DFT results

Q: What does vdW-DF2 give for Pt5Se7STe2 (space group P1) (dopant pair: middle) (remark: doubtful: it includes the strain energy of another functional's geometry)?
A: The interaction energy of the pair (negative for attraction) is 0.057 eV.

Task: estimate the rMS-RPBEl result for Ta6VMo5C2N6 (space group Cm) (pair in the far arrangement) (remark: doubtful: it includes the strain energy of another functional's geometry).
Answer: interaction energy of the pair (negative for attraction) 0.077 eV

Q: What does GGA-PBEsol give for Mn7FeAl8 (space group I4/mmm) (dopants on nearby sites) (remark: doubtful: the cells may differ in a second way, such as a distortion that only some of them made, so their differences needn't come from the stated change)?
A: The interaction energy of the pair (negative for attraction) is -0.026 eV.

Q: What does HSE06 give for AgAu5Zn3Ga6 (space group C2/m) (pair in the far arrangement) (remark: doubtful: it includes the strain energy of another functional's geometry)?
A: The interaction energy of the pair (negative for attraction) is -0.008 eV.

Q: What does HISS give for Ta5CdS12 (space group P31m) (middle pair) (remark: doubtful: it includes the strain energy of another functional's geometry)?
A: The interaction energy of the pair (negative for attraction) is -1.422 eV.

Task: estimate the optPBE-vdW result for Cd2Sn4Zn2O7N (space group Cm) (dopant pair: middle) (remark: doubtful: it includes the strain energy of another functional's geometry).
Answer: interaction energy of the pair (negative for attraction) -0.861 eV

Task: estimate the AM05 result for Y4Ru6SiGe9 (space group P-1) (close pair) (remark: doubtful: it includes the strain energy of another functional's geometry).
Answer: interaction energy of the pair (negative for attraction) -0.011 eV

Q: What does r²SCAN+D3(BJ) give for Ga10Al6PSe13S2 (space group Pm) (dopants on nearby sites) (remark: doubtful)?
A: The interaction energy of the pair (negative for attraction) is -0.162 eV.

Q: What does GGA-PBEsol give for ZrV9Mo2Si4 (space group P1) (pair in the far arrangement) (remark: doubtful: the cells may differ in a second way, such as a distortion that only some of them made, so their differences needn't come from the stated change)?
A: The interaction energy of the pair (negative for attraction) is -0.514 eV.

Task: estimate the PET-OMat-S (machine-learned potential) result for Mg7PdC4 (space group Immm) (dopants on nearby sites).
Answer: interaction energy of the pair (negative for attraction) -0.287 eV

Task: estimate the r²SCAN result for Na2ZrGe2SO6 (space group P-1) (dopant pair: middle).
Answer: interaction energy of the pair (negative for attraction) -0.651 eV

Q: What does r²SCAN give for Mg7PTe8 (space group P1) (dopant pair: middle) (remark: doubtful: a label or description may not fit the structure that was computed)?
A: The interaction energy of the pair (negative for attraction) is -0.723 eV.

Q: What does r²SCAN give for Sc4InGaON5 (space group Cm) (far pair)?
A: The interaction energy of the pair (negative for attraction) is 0.188 eV.

Task: estimate the HSE12s result for Ir4SeO7 (space group P1) (far pair) (remark: doubtful: it includes the strain energy of another functional's geometry).
Answer: interaction energy of the pair (negative for attraction) -0.744 eV

Task: estimate the r²SCAN result for InGa7AsP7 (space group Pm) (middle pair) (remark: doubtful: the cells may differ in a second way, such as a distortion that only some of them made, so their differences needn't come from the stated change).
Answer: interaction energy of the pair (negative for attraction) 0.096 eV

Task: estimate the OFR2 result for Bi3Sb9Se10Cl2Te6 (space group P1) (far pair) (remark: doubtful: it includes the strain energy of another functional's geometry).
Answer: interaction energy of the pair (negative for attraction) -0.222 eV